First-principles data

Hf₂SbSe₆ (C2/m) by r2SCAN+rVV10 => DOS at EF 0.22 per eV per atom
Sr₃Cu₄Ag₂ (C2/m) by r2SCAN => DOS at EF 0.36 per eV per atom
Zr4PdCu3 (Cm) by r2SCAN => DOS at EF 0.71 per eV per atom
Sn2TeSe (R-3m) by r2SCAN+rVV10 => DOS at EF 0.006 per eV per atom
Pt₂Ag₃Au₂ (C2/m) by r2SCAN => DOS at EF 0.28 per eV per atom
Zr₆NbRh₅ (Immm) by r2SCAN => DOS at EF 0.74 per eV per atom
VTc (Pm-3m) by r2SCAN => DOS at EF 0.32 per eV per atom
GaAl (P-1) by r2SCAN => DOS at EF 0.37 per eV per atom